Calculated properties

Task: estimate the PBEsol on r2SCAN+rVV10 geometries result for (Ta, N) co-substituted perovskite SrZrO3 (1 Ta on Zr sites and 1 N on O sites per 8 formula units) (lowest arrangement found, stress-free, space group P1, pseudocubic axes a ≤ b ≤ c) (remark: not checked against measurements).
Answer: mean Born effective charge of Ta along a 6.48 e, mean Born effective charge of Ta along b 6.41 e, mean Born effective charge of Ta along c 7.39 e, mean Born effective charge of O along a -2.88 e, mean Born effective charge of O along b -2.89 e and mean Born effective charge of O along c -2.79 e